Within rev-vdW-DF2//r2SCAN+rVV10, the reaction O-H* + (O)2Hf(C5H5)(NMe2)* → (O)3Hf(C5H5)* + HNMe2 (later ligand exchange; following O-H* + HfCp(NMe2)3 → O-Hf(C5H5)(NMe2)2* + HNMe2 and then O-H* + O-Hf(C5H5)(NMe2)2* → (O)2Hf(C5H5)(NMe2)* + HNMe2; the grafted Hf is bonded to two O of the surface) on amorphous SiO2 with 4.1 OH per nm² (1.45 nm² cell) (remark: not checked against measurements; may be largely strain; one patch of a glass that a learned potential made) is found to have a reaction energy to the separated products of 0.30 eV, a reaction energy, final state = products on the surface before desorption of -0.88 eV and a desorption energy of the gaseous product of 1.18 eV.